{"compound": "BaLaTe2", "space_group": "R-3m", "system": "biaxially strained by -1% in the (0001) plane", "method": "DFT-HSE06", "remark": "without LO-TO splitting", "top zone-centre optical mode [1/cm]": 141}
{"compound": "Mg3Nb2O8", "space_group": "C2/m", "system": "-1.5% [001] uniaxial strain", "method": "DFT-r2SCAN", "remark": "without LO-TO splitting", "top zone-centre optical mode [1/cm]": 856}
{"compound": "AgNi2AlO4", "space_group": "I-42m", "method": "DFT-r2SCAN", "remark": "doubtful: the run may have ended in a false, metastable or unconverged electronic or spin state; without LO-TO splitting", "top zone-centre optical mode [1/cm]": 703}
{"compound": "CsNa2ScCl6", "space_group": "R3", "method": "DFT-PBEsol", "remark": "without LO-TO splitting", "top zone-centre optical mode [1/cm]": 298}
{"compound": "TaPd2Ni", "space_group": "P4/mmm", "method": "DFT-HSE06", "remark": "without LO-TO splitting", "top zone-centre optical mode [1/cm]": 224}
{"compound": "ScRh3B2", "space_group": "P6/mmm", "method": "DFT-PBEsol", "remark": "without LO-TO splitting", "top zone-centre optical mode [1/cm]": 655}
{"compound": "SrH2PbO2BrCl", "space_group": "Cm", "system": "+3% [100] uniaxial strain", "method": "DFT-PBEsol", "remark": "without LO-TO splitting", "top zone-centre optical mode [1/cm]": 3609}
{"compound": "Al3Ga2Sb2As3", "space_group": "Cm", "system": "biaxially strained by -0.5% in the (001) plane", "method": "DFT-r2SCAN", "remark": "without LO-TO splitting", "top zone-centre optical mode [1/cm]": 358}
{"compound": "CrMoSi3C5", "space_group": "R3m", "method": "DFT-r2SCAN", "remark": "without LO-TO splitting", "top zone-centre optical mode [1/cm]": 806}
{"compound": "Ta5Zn", "space_group": "P-62m", "method": "DFT-HSE06", "remark": "without LO-TO splitting", "top zone-centre optical mode [1/cm]": 186}
{"compound": "Ni2Sn", "space_group": "Fd-3m", "method": "DFT (LDA)", "remark": "without LO-TO splitting", "top zone-centre optical mode [1/cm]": 349}
{"compound": "CdSnS2", "space_group": "Amm2", "method": "DFT (LDA)", "remark": "without LO-TO splitting", "top zone-centre optical mode [1/cm]": 215}
{"compound": "K2AlH5", "space_group": "P4/mmm", "method": "PET-MAD-S 1.6+D3(BJ) (machine-learned potential)", "remark": "without LO-TO splitting", "top zone-centre optical mode [1/cm]": 1552}
{"compound": "AuFe2Zn", "space_group": "P4/mmm", "method": "PET-OMat-S (machine-learned potential)", "remark": "without LO-TO splitting", "top zone-centre optical mode [1/cm]": 231}
{"compound": "MgAlIn2", "space_group": "I-4m2", "system": "+1.5% biaxial strain in the (001) plane", "method": "DFT-PBEsol", "remark": "without LO-TO splitting", "top zone-centre optical mode [1/cm]": 197}
{"compound": "ScZn5", "space_group": "F-43m", "method": "HISS", "remark": "without LO-TO splitting", "top zone-centre optical mode [1/cm]": 283}
{"compound": "Nb2Pt3", "space_group": "I4/mmm", "method": "DFT-PBEsol", "remark": "without LO-TO splitting", "top zone-centre optical mode [1/cm]": 223}
{"compound": "GaAlN2", "space_group": "Pmmn", "method": "DFT-r2SCAN", "remark": "without LO-TO splitting", "top zone-centre optical mode [1/cm]": 707}
{"compound": "Ru2CO", "space_group": "R3m", "method": "PET-OMAD-S (machine-learned potential)", "remark": "without LO-TO splitting", "top zone-centre optical mode [1/cm]": 549}
{"compound": "Ag3AuSe2", "space_group": "R-3c", "method": "DFT-PBEsol", "remark": "without LO-TO splitting", "top zone-centre optical mode [1/cm]": 228}
{"compound": "CuAgZnSiSTe3", "space_group": "P1", "method": "MACE-MPA-0 (machine-learned potential)", "remark": "without LO-TO splitting", "top zone-centre optical mode [1/cm]": 381}
{"compound": "In2AlGaNAs3", "space_group": "Cm", "method": "DFT-HSE06", "remark": "without LO-TO splitting", "top zone-centre optical mode [1/cm]": 605}
{"compound": "ScAlNAs", "space_group": "R3m", "method": "PET-OMat-S (machine-learned potential)", "remark": "without LO-TO splitting", "top zone-centre optical mode [1/cm]": 630}
{"compound": "AgZn2AlO4", "space_group": "I-42m", "method": "DFT-PBEsol", "remark": "without LO-TO splitting", "top zone-centre optical mode [1/cm]": 722}
{"compound": "HgZn3S4", "space_group": "Cm", "system": "pressurized to 0.5 GPa", "method": "DFT-PBEsol", "remark": "without LO-TO splitting", "top zone-centre optical mode [1/cm]": 334}
{"compound": "NbHfAl", "space_group": "Imma", "method": "DFT-HSE06", "remark": "without LO-TO splitting", "top zone-centre optical mode [1/cm]": 467}
{"compound": "Zr2TaRu6In3", "space_group": "Cmmm", "method": "DFT-r2SCAN", "remark": "without LO-TO splitting", "top zone-centre optical mode [1/cm]": 237}
{"compound": "B2 CoFe", "system": "biaxially strained by -1% in the (111) plane", "method": "EAM (force field)", "remark": "without LO-TO splitting", "top zone-centre optical mode [1/cm]": 304}
{"compound": "Mg5SSe4", "space_group": "Immm", "system": "pressurized to 2 GPa", "method": "DFT-r2SCAN", "remark": "without LO-TO splitting", "top zone-centre optical mode [1/cm]": 329}
{"compound": "Ga4CO4", "space_group": "I-4", "method": "DFT-PBEsol", "remark": "without LO-TO splitting", "top zone-centre optical mode [1/cm]": 760}
{"compound": "Ta6AlGe", "space_group": "Pm-3", "method": "MACE-MPA-0 (machine-learned potential)", "remark": "without LO-TO splitting", "top zone-centre optical mode [1/cm]": 174}
{"compound": "NaIBr2", "space_group": "R-3m", "method": "DFT-PBEsol", "remark": "without LO-TO splitting", "top zone-centre optical mode [1/cm]": 169}